Calculated properties

[PET-OMat-S (machine-learned potential)] hexagonal Co6NiPt (space group P-6m2): c44 = 79.91 GPa, ν (Hill average) = 0.249, longitudinal sound velocity vl (polycrystalline) = 5.040 km/s, polycrystalline shear wave velocity = 2.914 km/s, Debye characteristic temperature from elastic data = 426.5 K
[GGA-PBEsol] tetragonal AgCu2N (space group P4/mmm): c44 = 12.22 GPa, ν (Hill average) = 0.362